Calculated properties

| Compound | Symmetry | System | Theory | Remark | Formation energy [eV] |
|---|---|---|---|---|---|
| W2GaSi3 | P4mm | neutral Si vacancy (next to 4 Ga, 1 Si and 5 W), 24-atom cell, from the pure elements | vdW-DF3-opt1 | doubtful: it includes the strain energy of another functional's geometry | 2.9 |
| cubic CaYAgCu | F-43m, no. 216 | neutral point defect Ca_Y, 32-atom cell, from the pure elements | LDA | doubtful: it includes the strain energy of another functional's geometry | 0.0 |
| Ta2PdSe6 | C2/m | neutral Se vacancy (site 2 of 3), 27-atom cell, from the pure elements | rVV10 | - | 2.0 |
| orthorhombic Ti4NiAgAl6 | Imm2, no. 44 | neutral point defect Va_Al (site 3 of 6), 24-atom cell, from the pure elements | SevenNet-0 (machine-learned potential) | doubtful: it relaxed to a cell whose proportions differ from the given one's by over 8% | 1.6 |
| In2GaN3 | P-4m2 | neutral In vacancy (site 2 of 3), 48-atom cell, from the pure elements | LDA | doubtful: it includes the strain energy of another functional's geometry | 6.6 |
| hexagonal NbCu2 | P63/mmc, no. 194 | neutral point defect Va_Cu (site 2 of 2), 36-atom cell, Cu-rich | PBEsol | - | 1.8 |
| Mg2Pd3Cu3 | Pmmm | neutral Cu-on-Mg antisite, 32-atom cell, from the pure elements | HSE06 | doubtful: it includes the strain energy of another functional's geometry | 1.2 |
| MgS | F-43m | neutral Li interstitial, 54-atom cell, Mg-rich | PBEsol | doubtful | 0.5 |
| hexagonal Ba3Al5 | P63/mmc, no. 194 | neutral point defect Va_Ba (14-fold site), 32-atom cell, Al-rich | MACE-MPA-0 (machine-learned potential) | - | 1.4 |
| trigonal Zr2SnS6 | P-3m1, no. 164 | neutral point defect Sn_i, 36-atom cell, from the pure elements | LDA | doubtful: it includes the strain energy of another functional's geometry | 0.3 |
| Hf2VS4Te2 | - | neutral point defect Va_S (next to 1 Hf and 2 V) in a sheet, 27-atom cell, from the pure elements | HSE06 | doubtful: it includes the strain energy of another functional's geometry | 1.4 |
| tetragonal BaCu2GaS4 | I-42m, no. 121 | neutral point defect C_i, 32-atom cell, from the pure elements | optB88-vdW | doubtful: it includes the strain energy of another functional's geometry | 3.3 |